Calculated properties

- ordered In0.6Al0.4As0.8Sb0.2 (No. 160): PBEsol ΔHf -0.21 eV atom⁻¹
- Y2SiMoO8 (I-4), +2.4% biaxial strain in the (001) plane, other dimensions held: r2SCAN elastic strain energy 16.20 meV per atom, average in-plane normal stress (+ tensile, − compressive) 8.746 GPa
- NaLa2C3O9F (P-6m2): r2SCAN unit-cell parameter a 5.099 angstrom, cell parameter along the c axis 8.657 angstrom, density 4.258 g cm⁻³, mean nearest-neighbour (NN) spacing 1.558 angstrom
- Li2CsI3 (No. 115), 4 GPa: r2SCAN+D4 cell volume per atom 31.5 Å³ per atom